Calculated properties

At the GGA-PBEsol level, Si3Sn [No. 8] shows an average distance from the Si site to its 7 nearest neighbors of 2.789 Å.